Calculated properties

With PBEsol, we obtain for the (11-20) surface of PtCu2Al2 (space group P3m1) (6.1 Å film) a γ_surf of 1.49 J m-2.
With r2SCAN+D3(BJ)-ATM+SOC, we obtain for the tetragonal SbY₂ (100) surface (space group I4/mmm) (6.6 Å thin film) (remark: doubtful: it includes the strain energy of another functional's geometry) a γ_surf of 1.08 J m-2.
Calculations on tetragonal CaO₂Y₂ (space group I4/mmm) with SevenNet-0 (machine-learned potential) (remark: doubtful: it relaxed to a cell whose proportions differ from the given one's by over 8%) yield a ΔH_f of -2.35 eV per atom.
Calculations on hexagonal Cu₆MgZn₆ (space group P6/mmm) with PET-MAD-S 1.6 (machine-learned potential) yield an average volume per atom of 13.5 Å³/atom.
With r²SCAN, we obtain for the tetragonal Al₅MgSc₄ (101) surface (space group P4/mmm) (6.2 Å thin film) a ⟨d_NN⟩ of 2.856 Å, a slab thickness between the outermost nuclei of 5.443 Å and a min. internuclear distance of 2.697 Å.
Calculations on the tetragonal LaO₄Ta (001) surface (space group I4₁/a) (11.5 Å thin film) with HSEsol yield a calculated minimum direct band gap of 5.953 eV.
Calculations on a neutral La vacancy in Sr2LaMn2O7 (space group I4mm) (48-atom cell) with PBEsol+DMFT yield a largest long-lived d-shell local moment in the paramagnetic state of 3.080 μB and a largest instantaneous d-shell moment m_inst of 3.288 μB.
Calculations on the tetragonal NTa (110) surface (space group I4₁md) (5.1 Å thin film) with PET-MAD-S 1.6 (machine-learned potential) yield a γ_surf of 3.12 J m-2.
With HSE06, we obtain for a neutral hydrogen interstitial (Hᵢ) in tetragonal AlAu₄ (space group I4/m) (25-atom supercell, Au-rich conditions) (remark: doubtful: it includes the strain energy of another functional's geometry) a formation energy of 0.98 eV.
Calculations on the fluorite-type H₂Ti (111) surface (10.1 Å thin film) with LDA yield a vacuum work function of 4.50 eV.
Calculations on a neutral cobalt vacancy defect (VCo) (site 3 of 4) in orthorhombic Co₄Pt₂TaTi (space group Pmm2) (32 atoms per supercell) with r²SCAN (remark: doubtful) yield a mean radial shift ⟨Δr⟩ of the defect's first neighbours (negative if inward) of 0.022 Å and a largest host-atom relaxation distance of 0.079 Å.
With r²SCAN, we obtain for In substituting for Ru (site 1 of 2) in Ba4Ru3O10 (space group Cmce) (1 in 6) a near-Fermi-level density of states (DOS, window half-width ≈ 0.4 eV) of 0.242 states/eV per atom, a spin polarisation of the electronic states near the Fermi level of -65.66 %, a total spin moment m_s of the cell of 9 μB and a maximum site-projected spin moment of 1.452 μB.
With PBEsol, we obtain for the rhombohedral BaF₆Re (112̄0) surface (space group R3̄m) (11.2 Å thin film) a CBM depth below vacuum of 4.24 eV.
Calculations on the tetragonal Al₈In (001) surface (space group I4/mmm) (6.0 Å thin film) with vdW-DF2 yield a vacuum work function of 4.25 eV.
With r²SCAN, we obtain for a neutral carbon vacancy defect (VC) in tetragonal AlC₄Ti₈ (space group I4/m) (26 atoms per supercell) a mean radial shift ⟨Δr⟩ of the defect's first neighbours (negative if inward) of 0.028 Å and a largest host-atom relaxation distance of 0.163 Å.
Calculations on a neutral lanthanum vacancy defect (VLa) (next to 10 La and 2 Mg) in cubic La₇Mg (space group Fm3̄m) (32 atoms per supercell) with rMS-RPBEl yield a near-Fermi-level density of states (DOS, window half-width ≈ 0.4 eV) of 1.371 states/eV per atom.